First-principles data

Calculations on NiAu (C2/m) (-1% biaxial strain in the (100) plane) with SevenNet-l3i5 (machine-learned potential) yield an energy relative to the unstrained cell of 2.401 meV/atom and a mean in-plane stress, positive in tension of -2.677 GPa.

With DFT-r2SCAN, we obtain for an isolated sheet of tin(II) sulfide (+3% biaxial strain in its plane) (remark: doubtful: it relaxed to a cell whose proportions differ from the given one's by over 8%) a lowest optical phonon at the zone centre (negative if imaginary) of 64.32 cm⁻¹.

Calculations on trigonal AuCu2 (P-3m1) (-1% uniaxial strain along [0001]) with EAM (force field) yield an energy relative to the unstrained cell of 0.915 meV/atom and a uniaxial stress, positive in tension of -2.226 GPa.

With DFT-PBEsol, we obtain for AgLiCl2 (R-3m) (+1% uniaxial strain along [0001]) a lowest optical phonon at the zone centre (negative if imaginary) of 82.34 cm⁻¹.

Calculations on a sheet of VNbS4 (+4% biaxial strain in its plane) with optB86b-vdW (remark: doubtful) yield a work function of 6.16 eV.

Calculations on Sn6S (P-31c) with vdW-DF yield a density of states within about 0.4 eV of the Fermi level of 0.503 states/eV per atom.

With DFT-PBE, we obtain for E-phase TiNiSi (+2% biaxial strain in the (001) plane) a longest distance from Ni to its first shell of neighbours of 2.971 Å and a strain normal to the (001) plane of -1.326 %.

Calculations on rhombohedral InAlAsSb (R3m) (-3.6% biaxial strain in the (0001) plane) with PET-OMAD-S (machine-learned potential) yield an energy relative to the unstrained cell of 27.11 meV/atom and a mean in-plane stress, positive in tension of -4.415 GPa.